compound; symmetry; system; method; remark; E_form [eV per atom]; lab value
ScInAl2O6; Cm; -; DFT (PBE); doubtful: it includes the strain energy of another functional's geometry; -2.72; -
Sr3Co2Se5Cl2; I4/mmm; -; rev-vdW-DF2; -; -1.29; -
Hf4ZrCN4; R3m; -; DFT (PBE); -; -1.63; -
RbCuO; I4/mmm; started as I4/mmm; DFT (PBE); doubtful: it includes the strain energy of another functional's geometry; -0.96; -
IrPt3Ge4; Pm; -; PET-OMat-S (machine-learned potential); -; -0.44; -
hexagonal Ta5Si3; -; -; r2SCAN meta-GGA; doubtful: it includes the strain energy of another functional's geometry; -0.54; Ta5Si3 (I4/mcm): formation enthalpy = -335 kJ/mol, or -0.434 eV/atom (298 K)
HgSiF6; P4/mmm; -; r2SCAN+D3(BJ); -; -2.21; -
GeSc2Te4; I-4m2; -; r2SCAN meta-GGA; doubtful: it includes the strain energy of another functional's geometry; -0.93; -
ZrTi3Si8; Pmm2; -; MACE-MPA-0 (machine-learned potential); -; -0.58; -
Zr2InN MAX phase; -; -; LAK; doubtful: it includes the strain energy of another functional's geometry; -1.10; -
MoReS2Se2; P3m1; -; DFT (PBE); doubtful: it includes the strain energy of another functional's geometry; -0.48; -
LiPt2Ge; Fm-3m; -; DFT-LDA; -; -0.57; -
Ba10P5ClBr4; R-3m; -; PET-OMat-S (machine-learned potential); -; -1.66; -
Cu3Zn3OS5; P3m1; -; r2SCAN+D3(BJ); doubtful: it includes the strain energy of another functional's geometry; -0.48; -
La2YLuO6; P3m1; -; r2SCAN meta-GGA; -; -3.79; -
Pb6S3SeTe2; P3m1; -; PW91; doubtful: it includes the strain energy of another functional's geometry; -0.39; -